{"compound": "SnSi5Ge6", "space_group": "C2", "system": "(010) plane strained biaxially by -2%", "method": "GFN1-xTB (tight binding)", "hole conductivity effective mass (directional harmonic mean) [mₑ]": 0.179, "strain energy [meV/atom]": 6.712, "mean biaxial stress (tension positive) [GPa]": -2.309}
{"compound": "GaBSb2", "space_group": "R3m", "method": "vdW-DF-C09", "remark": "doubtful", "DOS near E_F (about ±0.2 eV) [states/eV per atom]": 0.038}
{"compound": "Ga2AsSb", "space_group": "R3m", "system": "on the lattice of In2AsSb", "method": "LDA", "remark": "doubtful", "DOS near E_F (about ±0.2 eV) [states/eV per atom]": 0.066}
{"compound": "AlGa2As3", "space_group": "C222", "method": "SevenNet-0 (machine-learned potential)", "bulk modulus [GPa]": 61}
{"compound": "ZnGeAs2 (zinc germanium arsenide)", "space_group": "R3m", "system": "applied [1-100]–[0001] shear of +5.4%", "method": "rSCAN", "remark": "doubtful: the k-mesh, or the interpolation on it, may be too coarse", "DOS near E_F (about ±0.2 eV) [states/eV per atom]": 0.126}
{"compound": "W5Hf2N7", "space_group": "C2/m", "method": "r2SCAN+SOC", "remark": "doubtful: it includes the strain energy of another functional's geometry", "enthalpy of formation [eV/atom]": -0.50}
{"compound": "ordered W0.75Mo0.25SSe", "space_group": "P3m1", "system": "(0001) plane strained biaxially by -1%", "method": "GFN1-xTB (tight binding)", "hole conductivity effective mass (directional harmonic mean) [mₑ]": 1.228, "strain energy [meV/atom]": 2.320, "mean biaxial stress (tension positive) [GPa]": -2.129}
{"compound": "Hg2PCl", "space_group": "R3m", "method": "PBE+D3(BJ)", "DOS near E_F (about ±0.2 eV) [states/eV per atom]": 0.160, "mean carrier speed at the Fermi energy [10⁵ m/s]": 3.668}